DFT results

Calculations on the gas-phase dissociative ionization e⁻ + Hf(NMe2)(OH)2 → Hf(OH)2 + NMe2⁺ + 2 e⁻ with r²SCAN-D4//ωB97X-D3(BJ) (remark: not checked against measurements; a ground state's spin is unsure; the ion is taken intact, though it has a lower isomer) yield a minimum energy thermochemically required for the reaction at 0 K of 12.73 eV.
Calculations on loss of a neutral Si atom on electron ionization of gaseous Si(CF₃) to leave CF₃⁺ and 2 free electrons with r²SCAN-D4//ωB97X-D3(BJ) (remark: not checked against measurements) yield a minimum energy thermochemically required for the reaction at 0 K of 11.78 eV.
Calculations on O⁻ production by DEA to gas-phase TaO₂H with Ta(O)H as the neutral fragment with ωB97M-V//ωB97X-D3(BJ) (remark: not checked against measurements; a ground state's spin is unsure) yield a minimum energy thermochemically required for the reaction at 0 K of 5.68 eV.
Calculations on the gas-phase dissociative ionization e⁻ + Pd(CO)3 → Pd(CO)2⁺ + CO + 2 e⁻ with B2GP-PLYP-D3(BJ)//ωB97X-D3(BJ) (remark: not checked against measurements) yield a minimum energy thermochemically required for the reaction at 0 K of 9.42 eV.
Calculations on the gas-phase dissociative ionization e⁻ + c-C4H2F4 → C4HF4 (SMILES FC1(F)[C]=CC1(F)F) + H⁺ + 2 e⁻ (parent molecule: 3,3,4,4-tetrafluorocyclobutene) with r²SCAN-D4//ωB97X-D3(BJ) yield a minimum energy thermochemically required for the reaction at 0 K of 18.36 eV.
With r²SCAN-D4//ωB97X-D3(BJ), we obtain for the gas-phase dissociative electron attachment e⁻ + GaMe3(CO) → GaMe2(CO)⁻ + CH3 (remark: not checked against measurements) a minimum energy thermochemically required for the reaction at 0 K of 1.61 eV.
Calculations on the gas-phase ion-pair formation e⁻ + MoCl4(OiPr) → MoCl4⁻ + OiPr⁺ (rearranged) + e⁻ with r²SCAN-D4//ωB97X-D3(BJ) (remark: not checked against measurements) yield a minimum energy thermochemically required for the reaction at 0 K of 5.65 eV.
With PBE0-D3(BJ)//ωB97X-D3(BJ), we obtain for the reaction MoOCl₄(g) + e⁻ → MoOCl₃⁻(g) + Cl(g) (remark: not checked against measurements) a minimum energy thermochemically required for the reaction at 0 K of -0.97 eV.